First-principles data

a-InGaZnO (In:Ga:Zn = 2:3:1), O atom (neighbours Ga at 1.85 Å (which has 4 O), Ga at 1.95 Å (5 O), Ga at 1.96 Å (4 O)), undefected host, quenched structure no. 3, broadening width 1 eV, energies corrected to reproduce the experimental peak in ZnO; r2SCAN with half a core hole (remark: such values missed their lab check; a learned potential made the glass); O K-edge XANES onset energy at σ = 0.25 Mb: 532.39 eV; absorption-weighted mean photon energy ⟨E⟩ at the O K edge from 528 to 548 eV: 539.32 eV; position of the 1st of 4 absorption peaks at the O K edge: 534.8 eV; O K-edge absorption peak energy (2nd of 4 peaks): 538.4 eV; hν at O K-edge XAS peak 3 of 4: 541.7 eV; E$_{peak}$ (O K-edge XAS, peak 4 of 4): 546.8 eV
a-InGaZnO (In:Ga:Zn = 1:1:2), O atom (of a hydroxyl; neighbours Ga at 2.07 Å (which has 5 O), In at 2.12 Å (4 O); H at 0.979 Å; 0.98 Å from the defect) at interstitial H (charge +1; as a hydroxyl; nearest metals Ga at 2.5 Å, In at 2.6 Å, In at 2.7 Å, Ga at 2.9 Å and Zn at 3.0 Å), broadening width 1 eV, energies corrected to reproduce the experimental peak in ZnO; LAK with a full core hole on r2SCAN geometries (remark: such values missed their lab check; a learned potential made the glass); O K-edge XANES onset energy at σ = 0.25 Mb: 532.83 eV; absorption-weighted mean photon energy ⟨E⟩ at the O K edge from 528 to 548 eV: 539.11 eV; position of the 1st of 2 absorption peaks at the O K edge: 536.7 eV; O K-edge absorption peak energy (2nd of 2 peaks): 540.7 eV
a-In-Zn-O (cation ratio In:Zn = 5:1), O atom (neighbours In at 2.11 Å (which has 5 O), In at 2.12 Å (5 O), In at 2.23 Å (6 O), In at 2.27 Å (6 O); 3.8 Å from the defect) at an O vacancy (charge +2; the missing O was bonded to 3 In; nearest metals In at 1.9 Å, In at 2.1 Å, In at 3.0 Å, In at 3.6 Å and In at 3.7 Å), broadening width 1 eV, energies corrected to reproduce the experimental peak in ZnO; LAK with a full core hole on r2SCAN geometries (remark: such values missed their lab check; a learned potential made the glass; includes a lasting rearrangement of the glass); O K-edge XANES onset energy at σ = 0.25 Mb: 531.29 eV; absorption-weighted mean photon energy ⟨E⟩ at the O K edge from 528 to 548 eV: 538.45 eV; position of the 1st of 3 absorption peaks at the O K edge: 532.8 eV; O K-edge absorption peak energy (2nd of 3 peaks): 537.2 eV; hν at O K-edge XAS peak 3 of 3: 542.8 eV
amorphous InGaZnO4 (cooled at 270 K/ps), O atom (neighbours Ga at 1.91 Å (which has 4 O), In at 2.17 Å (6 O), In at 2.20 Å (5 O), In at 2.27 Å (6 O)), defect-free, quenched sample 6, 1 eV broadening, energy scale calibrated to ZnO's measured peak; r2SCAN with a full core hole (remark: such values missed their lab check; a learned potential made the glass); O K-edge XANES onset energy at σ = 0.25 Mb: 532.02 eV; absorption-weighted mean photon energy ⟨E⟩ at the O K edge from 528 to 548 eV: 538.47 eV; position of the 1st of 4 absorption peaks at the O K edge: 533.8 eV; O K-edge absorption peak energy (2nd of 4 peaks): 536.7 eV; hν at O K-edge XAS peak 3 of 4: 538.7 eV; E$_{peak}$ (O K-edge XAS, peak 4 of 4): 540.8 eV
amorphous In-Ga-Zn oxide (In:Ga:Zn = 3:2:1), O atom (neighbours Ga at 1.90 Å (which has 5 O), Zn at 1.99 Å (5 O), In at 2.10 Å (6 O); 2.47 Å from the defect) at an O vacancy (charge 0; the missing O was bonded to 1 In and 2 Ga; nearest metals Ga at 1.5 Å, Ga at 1.7 Å, In at 2.7 Å, Ga at 3.3 Å and Zn at 3.6 Å), 1 eV broadening, energy scale calibrated to ZnO's measured peak; r2SCAN with half a core hole (remark: such values missed their lab check; a learned potential made the glass); O K-edge XANES onset energy at σ = 0.25 Mb: 531.47 eV; absorption-weighted mean photon energy ⟨E⟩ at the O K edge from 528 to 548 eV: 538.57 eV; position of the 1st of 3 absorption peaks at the O K edge: 534.5 eV; O K-edge absorption peak energy (2nd of 3 peaks): 537.7 eV; hν at O K-edge XAS peak 3 of 3: 539.1 eV
a-Ga-Zn-O (cation ratio Ga:Zn = 1:5), O atom (neighbours Ga at 1.90 Å (which has 4 O), Zn at 1.96 Å (4 O), Zn at 1.98 Å (4 O), Zn at 2.36 Å (5 O)), undefected host, quenched structure no. 4, broadening width 1 eV, energies corrected to reproduce the experimental peak in ZnO; LAK with a full core hole on r2SCAN geometries (remark: such values missed their lab check; a learned potential made the glass); O K-edge XANES onset energy at σ = 0.25 Mb: 532.21 eV; absorption-weighted mean photon energy ⟨E⟩ at the O K edge from 528 to 548 eV: 538.36 eV; position of the 1st of 2 absorption peaks at the O K edge: 534.5 eV; O K-edge absorption peak energy (2nd of 2 peaks): 542.6 eV
amorphous In-Zn oxide (In:Zn = 1:5), O atom (neighbours Zn at 1.95 Å (which has 4 O), Zn at 1.96 Å (4 O), Zn at 2.06 Å (4 O), Zn at 2.10 Å (4 O)), defect-free, quenched sample 2, 1 eV broadening, energy scale calibrated to ZnO's measured peak; LAK with a full core hole on r2SCAN geometries (remark: such values missed their lab check; a learned potential made the glass); O K-edge XANES onset energy at σ = 0.25 Mb: 532.03 eV; absorption-weighted mean photon energy ⟨E⟩ at the O K edge from 528 to 548 eV: 538.31 eV; position of the 1st of 4 absorption peaks at the O K edge: 534.5 eV; O K-edge absorption peak energy (2nd of 4 peaks): 536.8 eV; hν at O K-edge XAS peak 3 of 4: 543.8 eV; E$_{peak}$ (O K-edge XAS, peak 4 of 4): 546.7 eV
amorphous In-Ga-Zn oxide (In:Ga:Zn = 1:2:1), O atom (neighbours Ga at 1.83 Å (which has 4 O), Zn at 1.90 Å (4 O), In at 2.13 Å (5 O)), defect-free, quenched sample 6, 1 eV broadening, energy scale calibrated to ZnO's measured peak; LAK with a full core hole on r2SCAN geometries (remark: such values missed their lab check; a learned potential made the glass); O K-edge XANES onset energy at σ = 0.25 Mb: 531.92 eV; absorption-weighted mean photon energy ⟨E⟩ at the O K edge from 528 to 548 eV: 538.63 eV; energy of the sole O K-edge XANES peak: 537.2 eV
a-Ga-Zn-O (cation ratio Ga:Zn = 1:1), O atom (neighbours Ga at 1.81 Å (which has 4 O), Ga at 1.84 Å (4 O), Zn at 2.11 Å (4 O); 3.52 Å from the defect) at an O vacancy (charge +2; the missing O was bonded to 2 Ga and 1 Zn; nearest metals Zn at 2.5 Å, Ga at 2.9 Å, Ga at 2.9 Å, Zn at 2.9 Å and Ga at 3.1 Å), broadening width 1 eV, energies corrected to reproduce the experimental peak in ZnO; r2SCAN with a full core hole (remark: such values missed their lab check; a learned potential made the glass; includes a lasting rearrangement of the glass); O K-edge XANES onset energy at σ = 0.25 Mb: 532.24 eV; absorption-weighted mean photon energy ⟨E⟩ at the O K edge from 528 to 548 eV: 538.54 eV; position of the 1st of 3 absorption peaks at the O K edge: 534.5 eV; O K-edge absorption peak energy (2nd of 3 peaks): 538.0 eV; hν at O K-edge XAS peak 3 of 3: 541.5 eV
a-In-Ga-O (cation ratio In:Ga = 1:5), O atom (neighbours Ga at 1.82 Å (which has 4 O), Ga at 1.89 Å (5 O), Ga at 2.04 Å (5 O)), defect-free, quenched sample 3, rearranged to a lower-energy structure, broadened by 1 eV, energy axis aligned to the experimental ZnO peak; LAK with a full core hole on r2SCAN geometries (remark: such values missed their lab check; a learned potential made the glass); O K-edge XANES onset energy at σ = 0.25 Mb: 532.74 eV; absorption-weighted mean photon energy ⟨E⟩ at the O K edge from 528 to 548 eV: 538.78 eV; position of the 1st of 3 absorption peaks at the O K edge: 534.8 eV; O K-edge absorption peak energy (2nd of 3 peaks): 538.5 eV; hν at O K-edge XAS peak 3 of 3: 541.5 eV
a-In-Ga-O (cation ratio In:Ga = 3:1), O atom (neighbours Ga at 2.02 Å (which has 5 O), In at 2.19 Å (5 O), In at 2.30 Å (6 O), In at 2.37 Å (6 O)), undefected host, quenched structure no. 6, broadening width 1 eV, energies corrected to reproduce the experimental peak in ZnO; LAK with a full core hole on r2SCAN geometries (remark: such values missed their lab check; a learned potential made the glass); O K-edge XANES onset energy at σ = 0.25 Mb: 531.45 eV; absorption-weighted mean photon energy ⟨E⟩ at the O K edge from 528 to 548 eV: 538.33 eV; position of the 1st of 4 absorption peaks at the O K edge: 533.0 eV; O K-edge absorption peak energy (2nd of 4 peaks): 536.9 eV; hν at O K-edge XAS peak 3 of 4: 541.8 eV; E$_{peak}$ (O K-edge XAS, peak 4 of 4): 545.5 eV
a-InGaZnO (In:Ga:Zn = 4:2:3), O atom (neighbours Ga at 1.83 Å (which has 4 O), Zn at 1.96 Å (4 O), In at 2.10 Å (5 O)), undefected host, quenched structure no. 6, broadening width 1 eV, energies corrected to reproduce the experimental peak in ZnO; LAK with a full core hole on r2SCAN geometries (remark: such values missed their lab check; a learned potential made the glass); O K-edge XANES onset energy at σ = 0.25 Mb: 531.98 eV; absorption-weighted mean photon energy ⟨E⟩ at the O K edge from 528 to 548 eV: 538.43 eV; position of the 1st of 4 absorption peaks at the O K edge: 535.0 eV; O K-edge absorption peak energy (2nd of 4 peaks): 538.4 eV; hν at O K-edge XAS peak 3 of 4: 541.2 eV; E$_{peak}$ (O K-edge XAS, peak 4 of 4): 545.4 eV